Calculated properties

formula & symmetry & system & method & remark & surface formation energy [J/m2] \\
\hline
Mg-Yb-Ga compound MgYbGa$_{4}$ & P-6m2, No. 187 & (11-20) slab, film thickness 4.4 Å & SevenNet-0 (machine-learned potential) & doubtful: the cells may differ in a second way, such as a distortion that only some of them made, so their differences needn't come from the stated change & 0.65 \\
Ca4AgCuN2 & Amm2 & (010) surface, 7.0 Å film & optB88-vdW & doubtful: it includes the strain energy of another functional's geometry & 1.19 \\
Co-Ni-Sn compound CoNiSn$_{4}$ & R-3m, No. 166 & (11-20) slab, film thickness 8.7 Å & HISS & doubtful: it includes the strain energy of another functional's geometry & 0.97 \\
Au-Cu-Ga compound Au$_{4}$CuGa & Cmmm, No. 65 & (010) slab, film thickness 5.4 Å & vdW-DF3-opt2 & doubtful: it includes the strain energy of another functional's geometry & 1.07 \\
Ni-Ag-Cu compound NiAgCu$_{2}$ & I4/mmm, No. 139 & (100) slab, film thickness 3.7 Å & WC & doubtful: it includes the strain energy of another functional's geometry & 1.76 \\
Ti-Ta-Nb compound TiTa$_{2}$Nb$_{2}$ & C2/m, No. 12 & (100) slab, film thickness 20.0 Å & GGA-PBEsol & - & 2.87 \\
Y-Cu-Ga compound Y$_{2}$Cu$_{2}$Ga & Immm, No. 71 & (100) slab, film thickness 8.2 Å & PET-OMAD-S (machine-learned potential) & - & 1.29 \\
Ba-La-Rh compound Ba$_{2}$LaRh & P4/nmm, No. 129 & (100) slab, film thickness 6.1 Å & r2SCAN+rVV10 & - & 0.68 \\